Calculated properties

* KNaPb7 in P3m1: r²SCAN (remark: doubtful: the cell and its end members may not have kept one structure) energy of mixing from K2Pb7 and Na2Pb7 in the P-3m1 structure 1.520 meV/atom